Calculated properties

## Rb2TlTeS (P21/m)
r2SCAN+rVV10 results
Fermi-level DOS including spin-orbit effects: 0.12 per eV per atom

## La6IrP2Se3 (C2/m)
r2SCAN+rVV10 results
3p orbital population per P atom (occupied states): 3.8
band center ε_3p − E$_F$ of occupied P states: -2.53 eV
4p orbital population per Se atom (occupied states): 4.5
band center ε_4p − E$_F$ of occupied Se states: -3.96 eV

## LaRu3B2 (P6/mmm), 99Ru Mössbauer spectrum
r²SCAN results
Ru Mössbauer shift δ (w.r.t. Ru metal): -0.20 mm/s
quadrupolar coupling constant at the Ru nucleus: 0.60 mm/s
V$_{zz}$(Ru): 7.69 ×10²¹ V/m²
η of the EFG at Ru: 0.77

## La$_2$GaSb (Cmcm)
r2SCAN+rVV10 results
worst-axis resistivity scaling figure of merit ρ$_0$ × λ: 280 ×10⁻¹⁶ Ω m²